{"compound": "YPdPtIn", "space_group": "P-3m1", "method": "r²SCAN", "principal EFG component Vzz at the Y site [×10²¹ V/m²]": -3.92, "Y-site field-gradient asymmetry parameter": 0.00, "principal EFG component Vzz at the Pd site [×10²¹ V/m²]": -4.62, "Pd-site field-gradient asymmetry parameter": 0.00, "Pd quadrupolar coupling constant CQ (absolute value) [MHz]": 73.7, "highest-frequency Pd NQR line [MHz]": 22.1}
{"compound": "Na3NpF8", "space_group": "I4/mmm", "method": "r²SCAN+U", "absolute difference between majority- and minority-spin VBM energies [eV]": 0.93, "spin splitting between the conduction band edges [eV]": 1.33}
{"compound": "ZnTlSb", "space_group": "Pnma", "method": "r²SCAN+rVV10", "principal EFG component Vzz at the Sb site [×10²¹ V/m²]": -1.03, "Sb-site field-gradient asymmetry parameter": 0.37, "Sb quadrupolar coupling constant CQ (absolute value) [MHz]": 13.5, "highest-frequency Sb NQR line [MHz]": 3.94}
{"compound": "Ce3CdAlS7", "space_group": "P63", "method": "r²SCAN", "avg. Bader vol. (Ce) [Å³]": 20.3, "avg. Bader vol. (Cd) [Å³]": 15.2, "avg. Bader vol. (Al) [Å³]": 5.0, "avg. Bader vol. (S) [Å³]": 27.9}